When As₄SnSr₄ (space group P4̄3n) is calculated with r²SCAN+rVV10, the shear modulus is 24 GPa and the Young's modulus is 62 GPa.
When the (010) In₂IrLa surface (space group Cmcm) (slab: large) is calculated with RPBE, the RPBE adsorption energy of N is -0.27 eV, the RPBE adsorption energy of O is -1.43 eV and the DFT-RPBE ΔΔE_ads(N − O) is 1.16 eV.
When BaBi₃ (space group C2/m) is calculated with r2SCAN meta-GGA, the bulk modulus B0 is 27 GPa.
We ran r2SCAN meta-GGA on LiIrGa2 (space group Fm-3m) and found that its formation energy is -0.53 eV atom⁻¹.
We ran the study of a defect (r²SCAN, against HSE06's band edges) on cobalt in an interstitial position in Bi₂O₅Zr (space group Pnma) and found that its E_form (mid-gap Fermi level, growth conditions favoring the defect) is 1.85 eV and its ΔEf of the interstitial (EF at mid-gap, μ of the pure element) is 1.52 eV.
We ran r²SCAN+rVV10 with independent particles and HSE06's gap, at 589 nm on barium cyanate (BaC₂O₂N₂) (space group R3̄c) (gap: HSE06, wavelength: 589, thickness: 500) and found that its refractive index at 589 nm (for photon energies below the direct gap) is 1.82 and its refractive-index anisotropy Δn at 589 nm (when below the direct energy gap) is 0.313.
We ran r2SCAN meta-GGA on the (112) Mn₃RhSc₂Si₄ surface (space group P4̄m2) and found that its surface energy is 1.70 J m-2.
We ran r2SCAN meta-GGA on Ce₂InO₂ (space group I4/mmm) and found that its formation energy is -2.62 eV atom⁻¹.
We ran r²SCAN+rVV10 on the (313̄) Au₅Mn₂Pd₅ surface (space group C2/m) and found that its vacuum work function is 5.02 eV.
We ran r²SCAN+rVV10 on Br₂ClRb₃ (space group P3̄m1) and found that its average volume per atom is 32.4 Å^3/atom.
We ran r2SCAN meta-GGA on the (011) Ca₅Ga₆O₁₄ surface (space group Cmc2₁) and found that its surface energy is 1.24 J m-2.
When In₂MgS₂Se₂ (space group R3̄m) is calculated with derived from HSE06+D3, and from the study of doping limits (r²SCAN+rVV10, against HSE06's band edges), the energy span from the hole-doping limit to the electron-doping limit is 0.98 eV.
When the (110) Ga₂SSi surface (space group I4̄2d) is calculated with r²SCAN+rVV10, the surface energy is 0.89 J m-2.
When Ti6CoAs2 (space group P-62m) is calculated with r2SCAN meta-GGA, the net spin moment is 0.00 μ_B/atom.
When BMg₈Rh₄ (space group Fd3̄m) is calculated with r2SCAN meta-GGA, the bulk modulus B0 is 83 GPa.
When Ba₃IrO₇Ti (space group Cmcm) is calculated with r2SCAN meta-GGA (remark: the magnetic order is undecided), the site magnetic moment (max.) is 0.44 Bohr magnetons, the saturation magnetization is 0.07 T, the Fermi-level spin polarization magnitude is 100 % and the energy advantage of parallel spin alignment over the best alternative arrangement is 1 meV per magnetic atom.
Experimentally, MgO12S3Sn (rhombohedral) has a density of 3.2 g/cm³. When MgO₁₂S₃Sn (space group R3c) is calculated with r²SCANh, the theoretical direct band gap is 4.52 eV, the bandgap calculated with spin–orbit coupling (SOC) is 4.53 eV, the D_calc is 3.05 g/cm3 and the E_compound − E_competing phases is -27 meV/atom.
When the (001) AgRhTi₄ surface (space group P4/mmm) is calculated with r2SCAN meta-GGA (remark: on the Ti side of (001), nearest to Ti), the DFT-r2SCAN reaction barrier for H₂O dissociation from the adsorbed molecular precursor is 0.14 eV and the r2SCAN saddle-point energy for H₂O dissociation is -0.716 eV.
We ran r²SCAN+rVV10 on GaHg₂LiS₄ (space group I4̄2m) and found that its formation energy is -0.69 eV atom⁻¹.
We ran r²SCAN, against HSE06's band edges on Sn on Bi's site in Ba2ErBiO6 (space group C2/m) (remark: 4f levels left out) and found that its EC − ED is 3.10 eV, its acceptor level position above Ev is 0.98 eV and its min(ET − EV, EC − ET) for the deepest defect level is 0.98 eV.
We ran HSE06 hybrid DFT on NaBiO2 (space group C2/c) and found that its theoretical direct band gap is 2.00 eV and its bandgap calculated with spin–orbit coupling (SOC) is 2.04 eV.
We ran r2SCAN meta-GGA on Cs2MgBr4 (space group Pnma) and found that its r2SCAN high-frequency relative permittivity is 2.70.
When CuO₂Pd (space group P4₂/mmc) is calculated with r2SCAN meta-GGA, the bulk modulus B0 is 172 GPa.
We ran r2SCAN meta-GGA on the (01-18) surface of Sc3Rh4Zn (space group R-3m) and found that its vacuum work function is 4.06 eV.